DFT results

Formula & Symmetry & System & Method & Remark & Result \\
\hline
AuCaSrSb & F$\bar{4}$3m & - & hybrid DFT (HSE06) & - & electron band mass 0.31 m_0 \\
PbSn$_4$Se$_5$ & I4/m & at a pressure of 8 GPa & DFT (r2SCAN) & - & lowest optical phonon frequency at Γ (imaginary shown as negative) 44.25 cm^-1 \\
NbMo3 & P4/mmm & - & PET-OMAD-S (machine-learned potential) & - & stiffness matrix element C44 63.21 GPa; ν$_H$ 0.344; longitudinal sound velocity v$_l$ (polycrystalline) 5.837 km/s; v$_t$ (polycrystal) 2.847 km/s; Debye temperature derived from elastic moduli 379.5 K \\
Sc2InGaN4 & C2/m & - & DFT (r2SCAN) & without LO-TO splitting & highest Γ-point phonon frequency 641 cm^-1 \\
AlBN2 & Cm & +1.5% biaxial strain in the (001) plane, other dimensions held & DFT (LDA) & - & E(ε) − E(0) 6.754 meV/atom; average in-plane stress (tensile positive) 8.114 GPa \\
In2TeS & R3m & - & DFT (r2SCAN) & - & electronic density of states near the Fermi level (within about 0.2 eV) 0.159 states/eV per atom; ⟨v$_F$⟩ 6.048 10⁵ m/s \\
Ta$_4$Ti$_4$SiGe$_3$ & Amm2 & (100) in-plane biaxial strain of -1.2% & DFT (r2SCAN) & - & lowest optical phonon frequency at Γ (imaginary shown as negative) -46.13 cm^-1 \\
Ni$_2$TaAs$_2$ & P$\bar{3}$m1 & - & DFT (LDA) & - & volume 14.6 Å³/atom \\